DFT results

TiN(001)–monoclinic HfO2(010)–TiN(001) sandwich structure, O atom (bonded to 3 Hf at 2.02 to 2.09 Å; 2.5 Å from the defect's centre; 4.3 Å into the monoclinic HfO2(010) from the electrode's outer plane) at interstitial O (2.1 Å into the monoclinic HfO2(010) from the electrode's outer plane) in a stack by r²SCAN ΔSCF (remark: atoms' shifts narrowly missed their lab check; one small model of the interface; the stack has a lower, rebuilt form; includes a wider rearrangement of the stack; atoms move off their sites) → O 1s binding energy shift with respect to the same atom without the defect -0.78 eV